First-principles data

- Rh2BaAs2 [I4/mmm], using the BaRh2P2 cell parameters: GGA-PBEsol density of states within about 0.2 eV of the Fermi level 0.522 states/eV per atom
- InCu2Y2 [Immm], using the Y2Ir2In cell parameters: r²SCAN electron-phonon coupling constant λ 0.456, electrons' mean free path at 300 K 4.305 nm